Simulation summary

methylated a-SiO₂ (SiOCH model) with 2.8 Si-CH₃ and 1.4 OH per nm², tetrakis(dimethylamido)hafnium adsorbed on a full inhibitor layer of acetic acid (bound by AcOH + OH* → C2H3O2* + H2O; 0.7 per nm²), 1.45 nm² cell by transition-state theory on HSE06-D3(BJ)//r2SCAN+rVV10 (remark: not checked against measurements; one patch of a glass that a learned potential made; the slab may have a lower form; with estimated vibrations) => Arrhenius activation energy of molecular desorption (250 °C) 0.82 eV, log10 of the rate constant of molecular desorption in s⁻¹ (150 °C) 9.3, log10 of the rate constant of molecular desorption in s⁻¹ (250 °C) 11.2, log10 of the rate constant of molecular desorption in s⁻¹ (350 °C) 12.5